Simulation summary

r²SCAN on r²SCAN+rVV10 geometries gives one NO molecule in low-density non-crystalline SiO2 (remark: not checked against measurements; the glass is a bond-switching model; the search can miss sites where the gas takes an electron or reacts) a solution energy at the lowest site (from the free gas, negative if bound, median over 5 cells) of -0.13 eV.

PBE0-D3(BJ) on r²SCAN+rVV10 geometries predicts that one Ar atom in amorphous CaMgSi2O6 network (remark: not checked against measurements; a learned potential made the glass) has a solution energy at the lowest site (from the free gas, negative if bound, median over 5 cells) of 0.67 eV.

PBE0-D3(BJ) on r²SCAN+rVV10 geometries predicts that one N2 molecule in amorphous Sc2O3 network (remark: not checked against measurements; a learned potential made the glass; for the intact gas, which may also react with the glass) has a solution energy at the lowest site (from the free gas, negative if bound, median over 5 cells) of 1.85 eV.

PBE0-D3(BJ) on r²SCAN+rVV10 geometries gives one H2O molecule in amorphous ZnSnO3 network (remark: not checked against measurements; a learned potential made the glass; for the intact gas, which may also react with the glass; in some cells the energy may include a settling of the glass, or a lower site may be missing) a solution energy at the lowest site (from the free gas, negative if bound, median over 3 cells) of -0.44 eV.

PBE0-D3(BJ) on r²SCAN+rVV10 geometries predicts that one He atom in amorphous Ta3N5 network (remark: not checked against measurements; a learned potential made the glass; in some cells counted from a lower form of the glass) has a solution energy at the lowest site (from the free gas, negative if bound, median over 5 cells) of 0.19 eV.